Calculated properties

According to DFT (PBEsol), wurtzite ZnO with Li on 16.7% of the cation sites and Sc on 16.7% of the cation sites (stress-free, one quasi-random Zn32Li8Sc8O48 cell, single domain) (remark: not checked against measurements) has an elastic constant C11 of 164 GPa, an elastic constant C12 of 103 GPa, an elastic constant C13 of 89 GPa, an elastic constant C33 of 117 GPa and an elastic constant C44 of 40 GPa. According to DFT-LDA, polar Pca2₁ ZrO₂ containing Zn on 3.12% of cation sites together with compensating O-site vacancies on 1.56% of O sites (zero stress, single Zr₃₁ZnO₆₃ SQS, single domain, axis 1 ∥ long axis, axis 3 ∥ P (fluorite reference)) (remark: not checked against measurements) has an elastic constant C11 of 374 GPa, an elastic constant C22 of 376 GPa, an elastic constant C33 of 370 GPa, an elastic constant C23 of 130 GPa, an elastic constant C13 of 123 GPa and an elastic constant C12 of 154 GPa. At the DFT-LDA level, wurtzite Al₀.₇₅Sc₀.₂₅N with Ca on 2.08% of the cation sites and O on 2.08% of the anion sites (zero stress, one Al₃₅Sc₁₂CaN₄₇O special quasirandom structure (SQS), single-domain) (remark: not checked against measurements) shows an elastic constant C11 of 315 GPa, an elastic constant C12 of 154 GPa, an elastic constant C13 of 136 GPa, an elastic constant C33 of 223 GPa and an elastic constant C44 of 99 GPa. At the r²SCAN+rVV10 level, Zn and Hf co-doped wurtzite AlN (16.7% and 16.7% of cation sites, respectively) ((0001) thin film under +2% biaxial strain, one quasirandom Al₃₂Zn₈Hf₈N₄₈ supercell, monodomain state) (remark: not checked against measurements) shows an elastic constant C11 of 299 GPa, an elastic constant C12 of 126 GPa, an elastic constant C13 of 120 GPa, an elastic constant C33 of 219 GPa and an elastic constant C44 of 105 GPa.